trigonal FePb2C6N6 in P-3, trigonal by PBEsol+DMFT → long-time d-shell moment in the paramagnet (maximum over sites) 0.058 μB, largest instantaneous d-electron local moment 1.436 μB
trigonal Nb2CuCS2 in P3m1, trigonal by DFT (r2SCAN) (remark: doubtful: it includes the strain energy of another functional's geometry) → heat of formation -0.88 eV/atom
trigonal Pt4SSe7 in P3m1, trigonal, neutral H interstitial defect (H_i), calculated in a cell of 36 atoms by HSE06+D3(BJ) → DOS near EF (about ±0.4 eV) 0.116 states/eV per atom
orthorhombic InAl2PSb2 in Imm2, orthorhombic by hybrid DFT (HSE06) → harmonic mean of the directional hole effective masses 0.198 mₑ, arithmetic mean of the Voigt and Reuss shear moduli 33.87 GPa, isotropic Young's modulus in the Voigt–Reuss–Hill (VRH) scheme 85.63 GPa, polycrystalline Poisson's ratio ν (Hill average) 0.264, longitudinal acoustic velocity (polycrystalline average) 4.894 km s⁻¹, S-wave velocity of the polycrystalline material 2.771 km s⁻¹
tetragonal Mn5CoNi4 in P4/m, tetragonal by EV93 → DOS near EF (about ±0.4 eV) 0.544 states/eV per atom, spin polarization near the Fermi level -32.39 %, largest local spin magnetic moment μ_spin 3.593 μB
trigonal Al6As5Sb in P3m1, trigonal, neutral vacant As site (Va_As) (site 2 of 5), relative to the pure elements, supercell of 48 atoms by revTPSS (remark: doubtful: it includes the strain energy of another functional's geometry) → formation enthalpy 3.82 eV
monoclinic strontium diphosphate (Sr2P2O7) in C2/m, monoclinic, (110) surface, 17.0 Å thin film by hybrid DFT (HSE06) → electron affinity χ 0.90 eV
Be6NiZn in R-3m by DFT (r2SCAN) → heat of formation -0.08 eV/atom